Calculated properties

Formula, Space group, Method, Atomic volume [Å³/atom]
Sc3In2Al, P4/mmm, HSE, 21.3